At the r2SCAN meta-GGA level, cubic Co6Sc12Sn (Im-3) shows a number of electrons in occupied 3d states per Sc atom of 1.9, an occupied Sc 3d band center relative to the Fermi level of -1.50 eV, a number of electrons in occupied 3d states per Co atom of 8.0, an occupied Co 3d band center relative to the Fermi level of -1.92 eV, a number of electrons in occupied 5s states per Sn atom of 1.4 and an occupied Sn 5s band center relative to the Fermi level of -7.79 eV.
According to r2SCAN meta-GGA, orthorhombic BaN2O2Si2 (Pbcn) has a number of electrons in occupied 2p states per N atom of 4.6 and a centroid of the occupied N 2p PDOS (E_VBM = 0) of -3.39 eV.
At the r2SCAN meta-GGA level, KSeO3F (P-3m1) shows a number of electrons in occupied 2p states per F atom of 5.5 and a centroid of the occupied F 2p PDOS (E_VBM = 0) of -3.94 eV.
According to r2SCAN meta-GGA, Pd2RhSn (P4/mmm) has a number of electrons in occupied 5p states per Sn atom of 2.4 and an occupied Sn 5p band center relative to the Fermi level of -4.17 eV.
At the r2SCAN meta-GGA level, tetragonal Al2MnNi2Pt2Ti (P-4m2) shows a number of electrons in occupied 3d states per Ti atom of 2.9, an occupied Ti 3d band center relative to the Fermi level of -2.84 eV, a number of electrons in occupied 3d states per Mn atom of 5.5, an occupied Mn 3d band center relative to the Fermi level of -3.21 eV, a number of electrons in occupied 3d states per Ni atom of 8.9 and an occupied Ni 3d band center relative to the Fermi level of -2.16 eV.
At the r²SCAN+rVV10 level, monoclinic MoTa2Te6 (Cm) shows a number of electrons in occupied 5d states per Ta atom of 4.1, an occupied Ta 5d band center relative to the Fermi level of -2.32 eV, a number of electrons in occupied 4d states per Mo atom of 5.4, an occupied Mo 4d band center relative to the Fermi level of -2.15 eV, a number of electrons in occupied 5s states per Te atom of 1.8 and an occupied Te 5s band center relative to the Fermi level of -11.20 eV.
According to r2SCAN meta-GGA, hexagonal Ga2MnTa6 (P-62m) has a number of electrons in occupied 5d states per Ta atom of 4.0, an occupied Ta 5d band center relative to the Fermi level of -2.17 eV, a number of electrons in occupied 3d states per Mn atom of 5.9, an occupied Mn 3d band center relative to the Fermi level of -2.05 eV, a number of electrons in occupied 4s states per Ga atom of 1.1 and an occupied Ga 4s band center relative to the Fermi level of -7.28 eV.
At the r2SCAN meta-GGA level, Ge5Si11 (Cm) shows a number of electrons in occupied 4s states per Ge atom of 1.3, a centroid of the occupied Ge 4s PDOS (E_VBM = 0) of -9.33 eV, a number of electrons in occupied 4p states per Ge atom of 2.8, a centroid of the occupied Ge 4p PDOS (E_VBM = 0) of -3.64 eV, a number of electrons in occupied 3p states per Si atom of 2.8 and a centroid of the occupied Si 3p PDOS (E_VBM = 0) of -3.82 eV.
According to r2SCAN meta-GGA, tetragonal Al4Ge2RhY2 (I4/mmm) has a number of electrons in occupied 4s states per Ge atom of 1.3, an occupied Ge 4s band center relative to the Fermi level of -8.89 eV, a number of electrons in occupied 4p states per Ge atom of 3.0 and an occupied Ge 4p band center relative to the Fermi level of -3.01 eV.
At the r2SCAN meta-GGA level, tetragonal InRh4Sn3Sr2 (P-4m2) shows a number of electrons in occupied 5s states per Sn atom of 1.4, an occupied Sn 5s band center relative to the Fermi level of -7.88 eV, a number of electrons in occupied 5p states per Sn atom of 2.8 and an occupied Sn 5p band center relative to the Fermi level of -3.05 eV.
At the r2SCAN meta-GGA level, YRhGa (Pnma) shows a number of electrons in occupied 4d states per Y atom of 2.0, an occupied Y 4d band center relative to the Fermi level of -2.43 eV, a number of electrons in occupied 4d states per Rh atom of 8.4, an occupied Rh 4d band center relative to the Fermi level of -2.44 eV, a number of electrons in occupied 4s states per Ga atom of 1.1 and an occupied Ga 4s band center relative to the Fermi level of -6.77 eV.
At the r²SCAN+rVV10 level, monoclinic BiGaSr3 (C2/m) shows a number of electrons in occupied 6p states per Bi atom of 4.9 and an occupied Bi 6p band center relative to the Fermi level of -1.77 eV.